Q: What does DFT-r2SCAN give for Hf1 Mg14 Zr1 in Pm, No. 6?
A: The formation energy is 0.04 eV per atom.

Q: What does DFT-r2SCAN give for Ba2Pt6GaSi in R-3m?
A: The absorption of a small sphere in water (400 to 700 nm) is 16 μm²/μm³ and the absorption of a small sphere in water (700 to 1350 nm) is 5.7 μm²/μm³.